CuNa5O2Te in P4/mmm, no. 123, +3.6% [100]/[001] shear strain by hybrid DFT (HSE06) -> average nearest-neighbour interatomic distance 2.271 Å, shortest Na–neighbor distance in the first coordination shell 2.358 Å, maximum distance from Na to its first-shell neighbors 2.419 Å
Fe2Tl6O5 in Cm, no. 8, keeping the K6Fe2O5 lattice by DFT (r2SCAN) -> average nearest-neighbour interatomic distance 2.184 Å, first-shell ⟨d⟩ at the Tl site 2.784 Å
In3S4 in Cmmm, no. 65, -3% strain along the [010] axis, no transverse cell relaxation by DFT (r2SCAN) -> average nearest-neighbour interatomic distance 2.598 Å, shortest S–neighbor distance in the first coordination shell 2.589 Å, maximum distance from S to its first-shell neighbors 2.733 Å
CuAuPtSc in Pmmm, no. 47, keeping the ScPtNiCu lattice by DFT (PBEsol) -> average nearest-neighbour interatomic distance 2.651 Å, mean distance between the gold site and the 12 closest atoms 2.689 Å